transition-state theory on r2SCAN+rVV10 gives one Ar atom in hydrogenated amorphous carbon (a-C:H) with 36% H (modelled as C96H54) (at one cell's bottleneck, centred 1.46 Å from the nearest atom of the undisturbed glass, closest contact Ar to H 1.93 Å) (remark: not checked against measurements; the glass is a bond-switching model; uncertain by an order of magnitude or more; a real film may be far more permeable) a log₁₀[P/(mol m⁻¹ s⁻¹ Pa⁻¹)] (that cell, dilute gas, 25 °C) of -65.8, a log₁₀[P/(mol m⁻¹ s⁻¹ Pa⁻¹)] (that cell, dilute gas, 200 °C) of -46.8 and a log₁₀[P/(mol m⁻¹ s⁻¹ Pa⁻¹)] (that cell, dilute gas, 400 °C) of -37.2.

transition-state theory on r2SCAN+rVV10 gives one CO2 molecule in methyl-terminated OSG (SiCOH) with Me/Si ≈ 0.67 (Si₂₇C₁₈O₄₅H₅₄ cell) (diffusion bottleneck in a single cell, its center 2.02 Å from the closest atom of the guest-free glass, closest contact d(O–H) = 2.14 Å) (remark: not checked against measurements; the glass is a bond-switching model; uncertain by an order of magnitude or more; a real film may be far more permeable) a log₁₀[P/(mol m⁻¹ s⁻¹ Pa⁻¹)] (that cell, dilute gas, 25 °C) of -21.1, a log₁₀[P/(mol m⁻¹ s⁻¹ Pa⁻¹)] (that cell, dilute gas, 200 °C) of -19.0 and a log₁₀[P/(mol m⁻¹ s⁻¹ Pa⁻¹)] (that cell, dilute gas, 400 °C) of -17.9.

transition-state theory on r2SCAN+rVV10 gives one triplet O2 molecule in Si₄₄N₆₂H₂₆ model of a-SiN:H with 20% hydrogen content (at the bottleneck of one cell, in a ring of 7 Si and 7 N atoms, centered 1.92 Å from the nearest atom of the unperturbed glass, shortest contact O–H 2.18 Å) (remark: not checked against measurements; the glass is a bond-switching model; the search can miss sites where the gas takes an electron or reacts; for the intact gas, which may also react with the glass; the gas is partly an ion, which semilocal DFT favours; uncertain by an order of magnitude or more; a real film may be far more permeable) a log₁₀[P/(mol m⁻¹ s⁻¹ Pa⁻¹)] (that cell, dilute gas, 25 °C) of -53.0, a log₁₀[P/(mol m⁻¹ s⁻¹ Pa⁻¹)] (that cell, dilute gas, 200 °C) of -39.2 and a log₁₀[P/(mol m⁻¹ s⁻¹ Pa⁻¹)] (that cell, dilute gas, 400 °C) of -32.1.

transition-state theory on r2SCAN+rVV10 gives one Xe atom in FSG (SiOF) with 7 at.% F (modeled as Si₃₆F₈O₆₈) (at the bottleneck of one cell, in a ring of 11 Si and 11 O atoms, centered 1.55 Å from the nearest atom of the unperturbed glass, shortest contact Xe–F 2.80 Å) (remark: not checked against measurements; the glass is a bond-switching model; uncertain by an order of magnitude or more; a real film may be far more permeable) a log₁₀[P/(mol m⁻¹ s⁻¹ Pa⁻¹)] (that cell, dilute gas, 25 °C) of -50.6, a log₁₀[P/(mol m⁻¹ s⁻¹ Pa⁻¹)] (that cell, dilute gas, 200 °C) of -37.3, a log₁₀[P/(mol m⁻¹ s⁻¹ Pa⁻¹)] (that cell, dilute gas, 400 °C) of -30.5 and a log₁₀[P/(mol m⁻¹ s⁻¹ Pa⁻¹)] (that cell, dilute gas, 900 °C) of -23.6.

transition-state theory on r2SCAN+rVV10 gives one NO molecule in non-crystalline silicon oxycarbide containing 9 atom % C but no H (simulation cell Si₄₂C₁₀O₆₄) (remark: not checked against measurements; the glass is a bond-switching model; the search can miss sites where the gas takes an electron or reacts; uncertain by an order of magnitude or more; a real film may be far more permeable; in some cells what the saddle joins is unconfirmed, or the top is approximate, as no saddle converged, or the barrier is only a lower bound for its path) a log10 permeability in mol/(m s Pa) at 25 °C (dilute-gas limit, median of 5 cells) of -20.8, a log10 permeability in mol/(m s Pa) at 200 °C (dilute-gas limit, median of 5 cells) of -18.8, a log10 permeability in mol/(m s Pa) at 400 °C (dilute-gas limit, median of 5 cells) of -17.7 and a log10 permeability in mol/(m s Pa) at 900 °C (dilute-gas limit, median of 5 cells) of -16.5.

transition-state theory on r2SCAN+rVV10 gives one Cl2 molecule in BPSG dielectric containing three boron and two phosphorus atoms per 14 silicon atoms (represented by Si₂₈B₆P₄O₇₅) (at one cell's bottleneck, in a ring of 7 Si, 3 B, 1 P and 11 O atoms, centred 1.73 Å from the nearest atom of the undisturbed glass, closest contact Cl to B 2.62 Å) (remark: not checked against measurements; the glass is a bond-switching model; bonds of the glass change; may hold only below about 10^5 Pa; uncertain by an order of magnitude or more; a real film may be far more permeable) a log₁₀[P/(mol m⁻¹ s⁻¹ Pa⁻¹)] (that cell, dilute gas, 25 °C) of -43.4.

transition-state theory on r2SCAN+rVV10 predicts that one HCl molecule in amorphous SiO₂ with one OH group per six Si atoms (Si₃₆O₇₅H₆ model) (remark: not checked against measurements; the glass is a bond-switching model; uncertain by an order of magnitude or more; a real film may be far more permeable; in some cells the top is approximate, as no saddle converged, or a lower path may be missing) has a log10 permeability in mol/(m s Pa) at 200 °C (dilute-gas limit, median of 5 cells) of -23.3 and a log10 permeability in mol/(m s Pa) at 400 °C (dilute-gas limit, median of 5 cells) of -20.8.

transition-state theory on r2SCAN on r2SCAN+rVV10 geometries gives one CO2 molecule in amorphous SiO2 of ordinary density, built by bond switching (remark: not checked against measurements; the glass is a bond-switching model; uncertain by an order of magnitude or more; a real film may be far more permeable) a log10 permeability in mol/(m s Pa) at 200 °C (dilute-gas limit, median of 5 cells) of -26.5, a log10 permeability in mol/(m s Pa) at 400 °C (dilute-gas limit, median of 5 cells) of -23.4 and a log10 permeability in mol/(m s Pa) at 900 °C (dilute-gas limit, median of 5 cells) of -20.1.

transition-state theory on r2SCAN+rVV10 gives one Ne atom in amorphous-phase HfO₂ (diffusion bottleneck in a single cell, its center 1.56 Å from the closest atom of the guest-free glass, closest contact d(Ne–O) = 2.21 Å) (remark: not checked against measurements; a learned potential made the glass; bonds of the glass change; the gas only turns or shifts at the saddle; uncertain by an order of magnitude or more; a real film may be far more permeable) a log₁₀[P/(mol m⁻¹ s⁻¹ Pa⁻¹)] (that cell, dilute gas, 25 °C) of -56.8, a log₁₀[P/(mol m⁻¹ s⁻¹ Pa⁻¹)] (that cell, dilute gas, 200 °C) of -41.1 and a log₁₀[P/(mol m⁻¹ s⁻¹ Pa⁻¹)] (that cell, dilute gas, 400 °C) of -33.0.

transition-state theory on r2SCAN+rVV10 gives one CH4 molecule in hydrogenated amorphous SiCN with 39 atomic percent hydrogen (simulated as Si₃₆N₂₂C₂₈H₅₄) (one simulation cell's bottleneck, Si12C5N7 ring, centered 1.4 Å from the closest atom of the pristine glass, closest contact H···H = 1.85 Å) (remark: not checked against measurements; the glass is a bond-switching model; uncertain by an order of magnitude or more; a real film may be far more permeable) a log₁₀[P/(mol m⁻¹ s⁻¹ Pa⁻¹)] (that cell, dilute gas, 25 °C) of -48.1, a log₁₀[P/(mol m⁻¹ s⁻¹ Pa⁻¹)] (that cell, dilute gas, 200 °C) of -36.0 and a log₁₀[P/(mol m⁻¹ s⁻¹ Pa⁻¹)] (that cell, dilute gas, 400 °C) of -29.9.

transition-state theory on r2SCAN+rVV10 gives one H2 molecule in amorphous InGaZnO4 (at one cell's bottleneck, in a ring of 3 Ga, 1 In and 4 O atoms, centred 1.88 Å from the nearest atom of the undisturbed glass, closest contact H to O 1.95 Å) (remark: not checked against measurements; a learned potential made the glass; for the intact gas, which may also react with the glass; uncertain by an order of magnitude or more; a real film may be far more permeable) a log₁₀[P/(mol m⁻¹ s⁻¹ Pa⁻¹)] (that cell, dilute gas, 25 °C) of -43.7, a log₁₀[P/(mol m⁻¹ s⁻¹ Pa⁻¹)] (that cell, dilute gas, 200 °C) of -32.6 and a log₁₀[P/(mol m⁻¹ s⁻¹ Pa⁻¹)] (that cell, dilute gas, 400 °C) of -27.0.

transition-state theory on r2SCAN on r2SCAN+rVV10 geometries gives one H2 molecule in non-crystalline SiOCN with 11 atom % H (represented by Si₄₀O₄₀N₁₈C₁₀H₁₄) (remark: not checked against measurements; the glass is a bond-switching model; uncertain by an order of magnitude or more; a real film may be far more permeable; in some cells the top is approximate, as no saddle converged, or one of the path's saddles is unconfirmed, so the barrier may be too low) a log10 permeability in mol/(m s Pa) at 25 °C (dilute-gas limit, median of 5 cells) of -20.2, a log10 permeability in mol/(m s Pa) at 200 °C (dilute-gas limit, median of 5 cells) of -17.7 and a log10 permeability in mol/(m s Pa) at 400 °C (dilute-gas limit, median of 5 cells) of -16.4.